| Formula | Case | Functional | Remark | Desorption energy of the volatile etch product [eV] |
|---|---|---|---|---|
| fluorinated monoclinic ZrO2(-111), with 18.0 F per nm² | reaction Zr(NH3)2* + 4 F* → Zr vacancy + ZrF4(NH3)2(g) at a top Zr atom (originally bonded to 6 F; already out on the surface, 6.4 Å from its lattice site), in a rebuilt form of the surface, 1.33 nm² cell | RPBE//r²SCAN+rVV10 | not checked against measurements; the last uptake includes an O atom's return to its site; the surface has many rebuilt forms, and lower ones may exist; the surface is metastable, as it has a lower form | 0.90 |